Calculations on the (010) surface of In₂AlP₃ (space group Cm) (12.2 Å thick layer) with PBEsol+D3(BJ) (remark: doubtful: it includes the strain energy of another functional's geometry) yield a γ_surf of 1.06 J m⁻².
Calculations on the (110) surface of L10 FeNi (space group P4/mmm) (10.5 Å thick layer) with vdW-DF yield a magnetic moment per atom of 1.66 μB/atom.
Calculations on Fe₅Pb (space group P2/m) with SOGGA yield a density of states within about 0.4 eV of the Fermi energy of 0.879 states/eV per atom, an electron spin polarization in an energy window around E_F of -18.66 % and a largest on-site spin moment of 2.555 μB.
Calculations on BaSr₃Mg₄Ag₄ (space group Amm2) with DFT (PBEsol) yield a calculated band gap of 0.00 eV.
With r2SCAN meta-GGA, we obtain for a neutral Pt-on-Ni antisite (next to 5 Ni, 5 Pd and 1 Pt) in PtPdNi3 (space group C2/m) (30-atom cell) an average outward breathing displacement of the defect's nearest neighbours of 0.052 Å and a maximum host-atom displacement of 0.087 Å.
Calculations on the (100) surface of RuCoNi (space group C2/m) (20.9 Å film) with HSE06 hybrid DFT yield a calculated band gap of 0.00 eV.
Calculations on HfNbCS (space group P6̄m2) with r2SCAN meta-GGA yield a lattice parameter along the a axis of 3.352 Å and a cell length c of 11.73 Å.
With HSE06 hybrid DFT, we obtain for a neutral Ti vacancy (site 3 of 3) in Ti3Nb2CN4 (space group I4mm) (50-atom cell, from the pure elements) (remark: doubtful: it includes the strain energy of another functional's geometry) an E_f of 2.53 eV.
Calculations on the (100) surface of Fe₅Rh (space group C2/m) (17.2 Å thick layer) with MGGAC yield a density of states within about 0.2 eV of the Fermi energy of 0.520 states/eV per atom, an electron spin polarization in an energy window around E_F of -54.88 % and a largest on-site spin moment of 3.260 μB.
Calculations on a neutral platinum antisite on the copper site (Pt_Cu) (next to 4 Au, 6 Cu and 2 Pt) in Pt₂Au₂Cu₃ (space group P1̄) (28 atoms/cell) with r2SCAN meta-GGA yield an average outward breathing displacement of the defect's nearest neighbours of 0.021 Å and a maximum host-atom displacement of 0.088 Å.
Calculations on a neutral tellurium antisite on the selenium site (Te_Se) (site 3 of 3) in ZnInGaSe₃Te (space group P1) (35-atom supercell, elemental reference states) with r2SCAN meta-GGA yield an E_f of 0.56 eV.
With HSE06 hybrid DFT, we obtain for a neutral H interstitial in FeCr2O4 (space group Cmcm) (42-atom cell) a total spin moment m_s of the cell of 1 μB and a largest on-site spin moment of 3.530 μB.
Calculations on substitutional chlorine on the selenium site (Cl_Se) in CdHg₂S₂Se (space group C2) (sublattice concentration 1/4) with r2SCAN+D3(BJ) yield a lattice parameter along the a axis of 6.952 Å, a length of lattice vector b of 4.156 Å, a cell length c of 9.801 Å, an average of the 2 shortest interatomic distances from the doping site of 2.678 Å and a ΔV/V (per-atom volumes) of -2.899 %.
With r2SCAN meta-GGA, we obtain for substitutional arsenic on the cobalt site (As_Co) in Ta₂Co (space group I4/mcm) (sublattice concentration 1/8) an energy of substitution of -1.19 eV.
Calculations on LiAg₅Sc₂Bi₄ (space group C2/m) with DFT (PBEsol) yield a theoretical density of 9.342 g cm⁻³, a mean NN distance of 2.852 Å, a lattice parameter along the a axis of 16.34 Å, a length of lattice vector b of 4.586 Å, a cell length c of 7.985 Å and an angle between the a and c axes of the conventional cell of 119.0 degrees.
With rev-vdW-DF2, we obtain for substitutional aluminum on the tin site (Al_Sn) in SnZrNb₂S₈ (space group P3m1) (sublattice concentration 1/4) (remark: doubtful: it includes the strain energy of another functional's geometry) an energy of substitution of -1.26 eV.